{"formula": "Mg2PtAg intermetallic", "sg": "P4/mmm", "xc": "TPSS", "DOS near E_F (about ±0.2 eV) [states/eV per atom]": 0.329, "average band velocity magnitude at E_F [10⁵ m/s]": 8.011}
{"formula": "vanadium tin telluride (VSnTe4)", "sg": "P2/m", "xc": "PBE", "remark": "not the ground state; doubtful: the run may have ended in a false, metastable or unconverged electronic or spin state", "DOS near E_F (about ±0.2 eV) [states/eV per atom]": 0.658, "highest spin magnetic moment among all atomic sites [μ_B]": 0.000}
{"formula": "cubic perovskite SrFeO3", "sg": "Pm-3m", "lab value": "ordered moment = 2.7 μB (cubic perovskite, for Fe, spiral order, near-stoichiometric oxygen)", "xc": "PBE", "DOS near E_F (about ±0.2 eV) [states/eV per atom]": 0.222, "spin polarization near the Fermi level [%]": -29.38, "highest spin magnetic moment among all atomic sites [μ_B]": 2.776}
{"formula": "delta′-dititanium nitride", "sg": "I4_1/amd", "case": "+1.6% (001) biaxial strain", "xc": "PBEsol", "DOS near E_F (about ±0.2 eV) [states/eV per atom]": 0.463}
{"formula": "platinum palladium nickel germanide (PtPdNi2Ge4)", "sg": "Pm", "xc": "WC", "remark": "doubtful: the average over energy may be far from the value at the Fermi level itself, and can even change the other way", "DOS near E_F (about ±0.2 eV) [states/eV per atom]": 0.304}
{"formula": "Au4SnSb", "sg": "R3", "xc": "PBE", "DOS near E_F (about ±0.2 eV) [states/eV per atom]": 0.386}
{"formula": "molybdenum cobalt sulfide (Mo2CoS4)", "sg": "C2/m", "xc": "PBE", "DOS near E_F (about ±0.2 eV) [states/eV per atom]": 0.514}
{"formula": "Hf2Ti3N5", "sg": "I4/mmm", "xc": "PBE", "DOS near E_F (about ±0.2 eV) [states/eV per atom]": 0.421}
{"formula": "platinum (Pt)", "xc": "r2SCAN", "DOS near E_F (about ±0.2 eV) [states/eV per atom]": 1.783, "average band velocity magnitude at E_F [10⁵ m/s]": 4.306}
{"formula": "CuZnCl4", "sg": "P-4m2", "xc": "PBE+D3", "DOS near E_F (about ±0.2 eV) [states/eV per atom]": 0.581, "spin polarization near the Fermi level [%]": -58.79, "highest spin magnetic moment among all atomic sites [μ_B]": 0.497}
{"formula": "ThPtPb", "sg": "P-62m", "xc": "AM05", "DOS near E_F (about ±0.2 eV) [states/eV per atom]": 0.670}
{"formula": "rock-salt TiN", "sg": "Fm-3m", "case": "+3% uniaxial strain along [001]", "xc": "PBEsol", "DOS near E_F (about ±0.2 eV) [states/eV per atom]": 0.417, "average band velocity magnitude at E_F [10⁵ m/s]": 7.083, "E_strain [meV/atom]": 12.76, "σ_uniaxial (tensile > 0) [GPa]": 14.91}
{"formula": "Mn3Fe4Co intermetallic", "sg": "C2/m", "xc": "PBE", "DOS near E_F (about ±0.2 eV) [states/eV per atom]": 0.973, "spin polarization near the Fermi level [%]": 49.54, "highest spin magnetic moment among all atomic sites [μ_B]": 2.362}
{"formula": "Ba2Ag2PBi", "sg": "P-6m2", "case": "+1.5% biaxial strain in the (11-20) plane", "xc": "r2SCAN+D3(BJ)", "remark": "doubtful", "DOS near E_F (about ±0.2 eV) [states/eV per atom]": 0.060}
{"formula": "GaAlNP", "sg": "Pmm2", "case": "+1% biaxial strain in the (010) plane", "xc": "PBE", "remark": "doubtful", "DOS near E_F (about ±0.2 eV) [states/eV per atom]": 0.035}
{"formula": "VHfCN", "sg": "P4/mmm", "case": "+2% biaxial (001) strain at constant perpendicular cell length", "xc": "PBE", "DOS near E_F (about ±0.2 eV) [states/eV per atom]": 0.742, "half-trace of the in-plane stress tensor (compression negative) [GPa]": 10.45}
{"formula": "LiMg2", "sg": "P63/mmc", "xc": "PW91", "remark": "doubtful", "DOS near E_F (about ±0.2 eV) [states/eV per atom]": 0.383}
{"formula": "W3Pt intermetallic", "sg": "P2/m", "xc": "LDA", "DOS near E_F (about ±0.2 eV) [states/eV per atom]": 0.774}
{"formula": "Ba2AuSbS4", "sg": "Pmmm", "case": "under 0.5 GPa pressure", "xc": "PBEsol", "remark": "doubtful", "DOS near E_F (about ±0.2 eV) [states/eV per atom]": 0.296}
{"formula": "ordered In2S1.5Te1.5", "sg": "Immm", "case": "under 2 GPa pressure", "xc": "LDA", "DOS near E_F (about ±0.2 eV) [states/eV per atom]": 0.434}
{"formula": "half-Heusler IrMnSb", "case": "+1.2% [001] uniaxial strain", "xc": "revPBE", "DOS near E_F (about ±0.2 eV) [states/eV per atom]": 0.486, "average band velocity magnitude at E_F [10⁵ m/s]": 4.288, "spin polarization near the Fermi level [%]": 43.16, "highest spin magnetic moment among all atomic sites [μ_B]": 3.294}
{"formula": "MnP-type iron arsenide", "sg": "Pnma", "xc": "LAK", "remark": "doubtful", "DOS near E_F (about ±0.2 eV) [states/eV per atom]": 0.073}
{"formula": "zirconium vanadium telluride (ZrVTe8)", "sg": "P422", "case": "+0.5% [110] uniaxial strain", "xc": "PBEsol", "DOS near E_F (about ±0.2 eV) [states/eV per atom]": 0.386, "spin polarization near the Fermi level [%]": 17.42, "highest spin magnetic moment among all atomic sites [μ_B]": 0.618, "E_strain [meV/atom]": 0.204, "σ_uniaxial (tensile > 0) [GPa]": 0.361}
{"formula": "platinum silicide (Pt2Si3)", "sg": "P6_3/mmc", "case": "-0.75% (0001) biaxial strain", "xc": "PBE", "DOS near E_F (about ±0.2 eV) [states/eV per atom]": 0.306, "E_strain [meV/atom]": 1.707, "half-trace of the in-plane stress tensor (compression negative) [GPa]": -2.303}
{"formula": "Ag2PdSn", "sg": "Pm", "case": "+1.6% uniaxial strain along [100]", "xc": "r2SCAN+rVV10", "DOS near E_F (about ±0.2 eV) [states/eV per atom]": 0.341, "E_strain [meV/atom]": 0.901, "σ_uniaxial (tensile > 0) [GPa]": 1.151}
{"formula": "chromium tantalum telluride (CrTaTe4)", "sg": "P2/m", "case": "+2% [010] uniaxial strain", "xc": "rev-vdW-DF2", "DOS near E_F (about ±0.2 eV) [states/eV per atom]": 0.437, "spin polarization near the Fermi level [%]": -1.30, "highest spin magnetic moment among all atomic sites [μ_B]": 2.696, "E_strain [meV/atom]": 1.908, "σ_uniaxial (tensile > 0) [GPa]": 1.199}
{"formula": "half-Heusler MgAuSn", "sg": "F-43m", "case": "+2.4% uniaxial strain along [110]", "xc": "PBEsol", "DOS near E_F (about ±0.2 eV) [states/eV per atom]": 0.345, "average band velocity magnitude at E_F [10⁵ m/s]": 9.754, "E_strain [meV/atom]": 3.781, "σ_uniaxial (tensile > 0) [GPa]": 2.160}
{"formula": "PbSnBi2 intermetallic", "sg": "R3m", "case": "under 2 GPa pressure", "xc": "PBE", "DOS near E_F (about ±0.2 eV) [states/eV per atom]": 0.502, "average band velocity magnitude at E_F [10⁵ m/s]": 10.38}
{"formula": "gallium(III) arsenide (GaAs)", "sg": "P6_3/mmc", "xc": "PBEsol", "DOS near E_F (about ±0.2 eV) [states/eV per atom]": 0.433, "average band velocity magnitude at E_F [10⁵ m/s]": 8.955, "total energy per atom referenced to the zinc-blende (B3) structure [meV/atom]": 290.7}
{"formula": "1T-chromium diselenide", "xc": "rev-vdW-DF2", "DOS near E_F (about ±0.2 eV) [states/eV per atom]": 0.578, "average band velocity magnitude at E_F [10⁵ m/s]": 3.708, "spin polarization near the Fermi level [%]": 70.62, "highest spin magnetic moment among all atomic sites [μ_B]": 2.478}
{"formula": "vanadium tin selenide (VSnSe4)", "case": "two-dimensional (2D) nanosheet, uniaxial ΔL/L_0 = +0.5% along the in-plane direction orthogonal to a shortest lattice vector", "xc": "PBEsol", "DOS near E_F (about ±0.2 eV) [states/eV per atom]": 0.470, "E_strain [meV/atom]": 0.143, "2D uniaxial stress σ (positive in tension) [N/m]": 0.320}
{"formula": "calcium titanium cadmium antimonide (CaTiCd4Sb4)", "sg": "P2/m", "xc": "RPBE", "remark": "doubtful", "DOS near E_F (about ±0.2 eV) [states/eV per atom]": 0.429}